Calculated properties

Ca2AgCu4Ga3 (space group C222, orthorhombic)
functional: HSE06
density of states within about 0.4 eV of the Fermi level: 0.364 states/eV per atom

Ge3Te4 (space group C2/m, monoclinic)
functional: LDA
volume: 27.2 Å³ per atom

WP4 (space group C2/c, monoclinic)
functional: r2SCAN+SOC
formation energy: -0.28 eV per atom

HfAuAg(100) slab (space group P4/nmm, tetragonal), t_film = 10.3 Å
functional: rev-vdW-DF2
remark: doubtful: it includes the strain energy of another functional's geometry
surface energy: 1.76 J/m²

Y2Se3 (space group C2/m, monoclinic), V_Se[0] (site 1 of 2), in the yttrium-rich limit, using a cell of 30 atoms
functional: r²SCAN
formation energy: 0.94 eV

geikielite (MgTiO3) (space group R-3), In substituting for Mg, 1 in 8
functional: HSE06
remark: doubtful: it includes the strain energy of another functional's geometry
substitution energy: 4.80 eV

fcc Rh, Sc_Rh, substitution level 1/27
functional: SOGGA11
substitution energy: -1.92 eV

Ca2ZrO4(100) slab (space group Pbam, orthorhombic), t_film = 14.2 Å
functional: rVV10
calculated smallest direct gap: 2.386 eV